First-principles data

* Al in Fm-3m, N-O pair (interstitial N and interstitial O), 108-site supercell, 3.24 Å apart, sharing no host neighbours, N beside 4 Al, O beside 4 Al: RPBE on rescaled r2SCAN geometries (remark: not checked against measurements; takes r2SCAN's k-mesh correction, which is too large for this functional; the interaction reaches far, so further shells and periodic images may matter) binding energy (positive for attraction) 0.097 eV
* reaction Al(hfac)* → Al* + hfac* on Rh(211), hfac: hexafluoroacetylacetonate: harmonic transition-state theory on rev-vdW-DF2 (remark: this method missed its lab check on barriers; a much lower path may exist) log10 of the forward rate coefficient in s⁻¹ at 200 °C -4.0, log10 of the forward rate coefficient in s⁻¹ at 300 °C -0.9, log10 of the forward rate coefficient in s⁻¹ at 400 °C 1.3, log10 k_b (s⁻¹ per site, unit coverages) at 300 °C 8.5
* OH-Si(111) (every atop Si site bearing one OH), etch step (*Si)3Si(OH) + HCl(g) → (*Si)3SiCl + H2O(g) (HCl replacing OH), 1.15 nm² cell: r2SCAN+rVV10 (remark: this method missed its lab check on barriers; a higher saddle may lie on the way; a lower path may exist; the saddle covers only a later part of the step) barrier height above the first point on the reaction path 0.61 eV, transition-state energy minus the sum of the isolated reactant energies 0.03 eV
* amorphous-phase InGaZnO4, Zn atom (bonded to 4 O; to 5 O without the defect; 2.44 Å from the defect) at an O vacancy holding one H (charge +1; as H on metal; the missing O was bonded to 3 In and 1 Zn; nearest metals In at 2.1 Å, In at 2.3 Å, In at 2.4 Å, Zn at 2.4 Å and Zn at 3.0 Å): LAK on r2SCAN geometries (remark: such values missed their lab check; a learned potential made the glass) electric quadrupole interaction constant C_Q(⁶⁷Zn) 22.6 MHz
* Gd-doped m-ZrO2 (P21/c), 6.25 cat% Gd, with 1.56% compensating O vacancies, clamped to the polar phase's (001) plane at +2% biaxial strain, in its own lowest orientation, one quasi-random Zr30Gd2O63 cell: r2SCAN+rVV10 ρ 5.895 g cm⁻³, effective phonon frequency of the polar modes 343 cm-1
* Zn substitutional at the W site of freestanding single-layer 2H-WSe2: rev-vdW-DF2 (remark: a lower bound, as the guest's own compounds aren't counted; not checked against measurements) formation energy E_f of the neutral defect in the W-rich limit, relative to hcp Zn 4.08 eV, formation energy E_f of the neutral defect in the Se-rich limit, relative to hcp Zn 2.60 eV
* bond scission of adsorbed SiH3SiH that gives SiH3* and SiH* on the Si-terminated (110) surface of Mo5Si3: r2SCAN+rVV10//rev-vdW-DF2 (remark: not checked against measurements) Δ_rE for separately adsorbed species -0.48 eV
* amorphous Ga-Zn oxide (Ga:Zn = 1:5), O atom (bonded to 4 Zn; to 3 Zn without the defect; 2.80 Å from the defect) at interstitial H (charge -1; as H on metal; nearest metals Zn at 1.6 Å, Zn at 1.7 Å, Zn at 3.2 Å, Zn at 3.2 Å and Zn at 3.2 Å): LAK on r2SCAN geometries (remark: such values missed their lab check; a learned potential made the glass; usually not the lowest form at this charge) NQCC C_Q for ¹⁷O 3.68 MHz
* atomic F adsorbed on Si0.5Ge0.5(100)-(2×1), with one H on each dimer atom, coverage 0.82 per nm²: r2SCAN+rVV10 (remark: not checked against measurements; one random arrangement of the alloy; a bond of the surface opens) electronic adsorption energy ΔE_ads, exothermic negative -3.92 eV, E(adsorbate/surface) − E(surface) − ½E(F2) -3.06 eV
* polar orthorhombic (Pca21) Hf0.5Zr0.5O2 with La on 6.25% of the cation sites and compensating vacancies on 1.56% of the O sites, (001) film at -3% biaxial strain, one quasi-random Hf15Zr15La2O63 cell, uniform polarization reversal with oxygen crossing the cation planes, through Pbcm: DFT-PBEsol (remark: the same calculation in r2SCAN+rVV10 missed its lab check; real films switch at far lower fields) intrinsic E_c from the steepest slope of the path (forward) 19.2 MV/cm, intrinsic E_c from the steepest slope of the path (backward) 16.9 MV/cm
* Ga on B's site beside a vacancy of N in free-standing monolayer h-BN: r2SCAN+rVV10 (remark: not checked against measurements) binding energy of the complex for neutral pair from neutral constituents (positive means attraction) 3.86 eV
* the gas-phase protolysis RuCp2 + HCl → RuCpCl + CpH: r2SCAN-D4//ωB97X-D3(BJ) (remark: the same calculation in ωB97M-V missed its lab check on transition metals' reaction enthalpies) molar reaction enthalpy Δ_rH at T = 298 K 186.0 kJ mol⁻¹
* Mn-doped stepped Mo(321) (one substitutional dopant in the top plane): r2SCAN+rVV10 on rescaled rev-vdW-DF2 geometries (remark: the same calculation in rev-vdW-DF2 missed its lab check on pure metals; reference state: its moment differs between functionals, so its structure may too) ΔE_seg (this site minus the equivalent site at 4.0 Å depth) -0.86 eV
* amorphous phase of In-Ga-Zn-O with 1:3:6 cation stoichiometry, O atom (bonded to 1 Ga and 3 Zn; 3.60 Å from the defect) at interstitial H (charge +1; as a hydroxyl; nearest metals Zn at 2.4 Å, Zn at 2.5 Å, Zn at 2.7 Å, Ga at 2.9 Å and In at 2.9 Å): DFT (r2SCAN) (remark: not checked against measurements; a learned potential made the glass; without the cell's charged background, about 0.2 eV higher per unit of positive charge; with the core hole its sign may differ) initial-state ΔBE(O 1s) vs. the O mean in the defect-free film 0.35 eV, initial-state oxygen 1s core-electron binding energy minus that of the same atom without the defect 0.20 eV
* wurtzite ZnO in P6_3mc, #186, Rh substitutional on Zn (Rh_Zn), net spin 1 μB at charge +2 and 2 μB at charge +1: DD-r2SCAN (remark: such barriers missed their lab check, and real ones can be far lower) E_b (Marcus), electron capture, q = +2 0.41 eV, Marcus barrier for hole capture in charge state +1 0.00 eV
* bare (0001) face of cobalt, reaction Ru(EtCp)2 → C14H17Ru* + H* (by C-H scission; Ru(EtCp)2 = bis(ethylcyclopentadienyl)ruthenium) at a full inhibitor layer of bis(dimethylamino)dimethylsilane (bound by SiMe2(NMe2)2 → SiC6H17N2* + ½ H2; 0.7 per nm²), 1.47 nm² cell, gas at 10 Pa: transition-state theory on optB88-vdW//r2SCAN+rVV10 (remark: not checked against measurements; no path to this product was searched; the inhibitors move aside, over an unknown barrier; with estimated vibrations) log10 k_r (reverse reaction, k_r in s⁻¹) at 250 °C 0.4
* bare (110) face of tungsten, HfCl4 adsorbed on a full inhibitor layer of CF3COOH (bound by CF3COOH → C2OF3* + O* + ½ H2; 3.4 per nm²), 1.48 nm² cell: transition-state theory on r2SCAN+rVV10 (remark: not checked against measurements; with estimated vibrations) Arrhenius activation energy of molecular desorption at 250 °C 1.20 eV, base-10 logarithm of the Arrhenius A factor for non-dissociative desorption in s⁻¹ at 250 °C 18.3, log10 k_des (k_des in s⁻¹) for desorption of the intact molecule at 150 °C 4.0, log10 k_des (k_des in s⁻¹) for desorption of the intact molecule at 250 °C 6.7, log10 k_des (k_des in s⁻¹) for desorption of the intact molecule at 350 °C 8.6
* clean Ge(001)-(2×1) surface, reaction Al (adatom) + Ge (top layer) → Al (top layer) + Ge (adatom) (an adatom's exchange into the top layer), 2.56 nm² cell: RPBE//r2SCAN+rVV10 (remark: not checked against measurements) activation barrier 0.41 eV, reverse barrier 0.45 eV
* CHCHC* fragmentation step giving CHC* + CH* on a HfN(100) slab with an Hf/N mixed termination: harmonic transition-state theory on optB88-vdW//rev-vdW-DF2 (remark: the same calculation in rev-vdW-DF2 missed its lab check on barriers; the program warned about an electronic state) log10 of the forward rate coefficient in s⁻¹ at 200 °C -5.3, log10 of the forward rate coefficient in s⁻¹ at 300 °C -2.0, log10 of the forward rate coefficient in s⁻¹ at 400 °C 0.3, log10 k_b (s⁻¹ per site, unit coverages) at 300 °C 4.2
* In-Zn-O in the amorphous phase (In:Zn at. ratio 2:1), O atom (of a hydroxyl; neighbours In at 2.22 Å (which has 6 O), In at 2.24 Å (6 O), In at 2.65 Å (6 O); H at 0.974 Å; 0.97 Å from the defect) at interstitial H (charge -1; as a hydroxyl; nearest metals Zn at 2.6 Å, In at 2.7 Å, In at 2.8 Å, Zn at 2.9 Å and In at 3.1 Å): DFT (r2SCAN) (remark: not checked against measurements; a learned potential made the glass; it may ionize in a larger cell; metals trap two of the electrons, and in HSE06 such forms are almost never as stable as charge +1; without the cell's charged background, about 0.2 eV higher per unit of positive charge; with the core hole its sign may differ) initial-state ΔBE(O 1s) vs. the O mean in the defect-free film 0.59 eV, initial-state oxygen 1s core-electron binding energy minus that of the same atom without the defect 0.83 eV
* monoclinic HfO2 in P21/c, Na on Hf's site, net spin 0 μB at charge -1 and 1 μB at charge -2: HISS (remark: one charge is never the lowest (negative U); one vibration describes it poorly; such values missed their lab check) effective phonon frequency ħΩ for charge state -1 in the -1/-2 configuration coordinate diagram 66 meV, dimensionless Huang–Rhys coupling constant S for the defect relaxing in charge state -2 from its charge -1 geometry 92, effective phonon frequency ħΩ for charge state -2 in the -1/-2 configuration coordinate diagram 53 meV
* AlCl3 on the bare (101) surface of anatase TiO2, coverage 0.86 per nm², intact: rev-vdW-DF2//r2SCAN+rVV10 (remark: not checked against measurements; counts from the monomer, though the vapour can be largely dimers) electronic adsorption energy ΔE_ads, exothermic negative -2.36 eV
* Cr(CO)6 adsorbed on bare Ru(0001), coverage 0.99 per nm², intact: vdW-DF2 (remark: at best metastable, as a reacted form is lower in r2SCAN+rVV10) length of the shortest adsorbate-to-surface C-Ru bond 2.13 Å
* hydrogen at the coincidence-lattice interface of ruthenium (0001) with the nitrogen-terminated (111) face of TiN, one solute atom per 1.01 nm², matched at 16:13 surface cells, rotated by 13.9°, TiN strained by 0.3% and 0.3%: DFT (r2SCAN) (remark: this method missed its lab check; an idealized interface, with no sites tried inside the TiN) Rice-Wang strengthening energy per solute atom (positive = strengthening, negative = embrittling), solute remaining on the Ru surface -1.05 eV, Δ(2γ_int), solute on the Ru fracture surface -0.17 J/m2
* uncharged aqueous species [PbCl2(H2O)], trigonal pyramidal, singlet: ωB97M-V/SMD//B3LYP-D4 with no outer waters Wiberg bond index (WBI) between Pb and Cl 0.62, Pb–O(water) Wiberg bond order 0.24
* In(CH3)3 adsorbed on the clean TiN(100) surface, coverage 0.86 per nm², intact: r2SCAN+rVV10 net QTAIM charge of the adsorbate -0.14 e, Δφ upon adsorption 0.18 eV
* gas-phase reaction Be(OEt)2 → Be(OEt) + OEt: ωB97M(2)//PBE0-D3(BJ) (remark: not checked against measurements) BDE at 298 K 502.3 kJ mol⁻¹
* aqueous conversion of [Sb(C6H4O2)(OH)(H2O)] (seesaw, singlet, ligand bound by 2 phenolic O) to [Sb(C6H4O2)(OH)(H2O)2] (square pyramidal, singlet, ligand bound by 2 phenolic O), balanced by liquid water; ligand, in any protonation state: catecholate: LC-ωPBE-D3(BJ)/SMD//B3LYP-D4 with no outer waters (remark: not checked against measurements) change in standard Gibbs free energy at 25 °C 11.5 kJ mol⁻¹
* amorphous phase of In-Ga-Zn-O with 2:2:1 cation stoichiometry, H atom (of a hydroxyl; nearest O at 0.969 and 2.16 Å; its O has Ga at 2.07 Å (which has 5 O), In at 2.27 Å (5 O), In at 2.35 Å (6 O)) at interstitial H (charge -1; as a hydroxyl; nearest metals Ga at 2.4 Å, In at 2.6 Å, In at 2.7 Å, In at 3.2 Å and In at 3.2 Å): HSE06 on r2SCAN geometries (remark: such values missed their lab check, which had only other elements; a learned potential made the glass; metals trap two of the electrons, and in HSE06 such forms are almost never as stable as charge +1; includes a lasting rearrangement of the glass) C_Q(²H) 0.292 MHz, quadrupole asymmetry parameter η 0.04
* Si–C bond cleavage in the low-k organosilicate cluster model SiF3–CH3 by two HF molecules in aqueous solution, 3 further explicit waters, etchant at 1 mol/L, its parts already together, associative path: r2SCAN-D4/SMD//B3LYP-D4 (remark: this method missed its lab check) Gibbs energy of activation at 25 °C taken as the largest increase from the reactants or any preceding minimum 123.0 kJ mol⁻¹, per-bond log10 TST rate (rate in s⁻¹) for 1 M preassociated etchant at T = 25 °C -8.8
* amorphous phase of In-Ga-Zn-O with 3:1:1 cation stoichiometry, O atom (bonded to 4 In; 3.74 Å from the defect) at interstitial H (charge +1; as a hydroxyl; nearest metals Zn at 2.4 Å, Zn at 2.4 Å, In at 2.6 Å, Zn at 2.8 Å and Zn at 2.9 Å): LAK on r2SCAN geometries (remark: such values missed their lab check; a learned potential made the glass) NQCC C_Q for ¹⁷O 2.87 MHz
* gas-phase dissociative electron attachment e⁻ + Ti(OMe)2 → Ti(OMe) + OCH3⁻: r2SCAN-D4//ωB97X-D3(BJ) (remark: not checked against measurements; a ground state's spin is unsure) thermodynamic threshold energy at 0 K 3.45 eV